{"compound": "Al5InAs6", "space_group": "C2", "system": "Ga_{In} center, substituted fraction x = 1/4", "method": "SevenNet-0 (machine-learned potential)", "substitution energy E_sub [eV]": -0.26}
{"compound": "Ga4Ba", "space_group": "I4/mmm", "system": "(100)-oriented surface, 11.3 Å thick film", "method": "DFT-HSE06", "remark": "doubtful", "near-Fermi-level density of states (DOS, window half-width ≈ 0.2 eV) [states/eV per atom]": 0.411}